First-principles data

crystal, space group, method, highest longitudinal-optic (LO) polar mode frequency [1/cm]
RbMnO2, P-1, r2SCAN+U and HSE06, 693
GaC4N2H4Cl3, C2/c, r2SCAN and r2SCAN+rVV10, 3204